Simulation summary

- NbVW2Si2C6 (space group Cm): r²SCAN density 7.428 g/cm³, mean distance to the nearest neighbour 1.953 Å, lattice constant a 17.61 Å, lattice constant b 3.141 Å, lattice constant c 5.433 Å, β of the conventional cell 107.8 °
- IrMn3TiHf3 (space group No. 47): GGA-PBEsol energy of mixing from Hf4Mn3Ir and Ti4Mn3Ir in the Pmmm structure 26.91 meV/atom, Poisson's ratio (Hill average) 0.314, longitudinal speed of sound in a polycrystal 4.785 km/s, transverse speed of sound in a polycrystal 2.492 km/s, elastic Debye temperature 335.7 K